Formula; Space group; Case; Theory; Frequency of the lowest Γ-point optical mode (negative values denote imaginary frequencies) [cm^-1]
orthorhombic MgCuAl; Imma; under 5 GPa pressure; DFT (PBEsol); 102.1
W2Nb; Cmcm; +2.4% biaxial strain in the (100) plane, other dimensions held; PET-OMAD-S (machine-learned potential); 113.8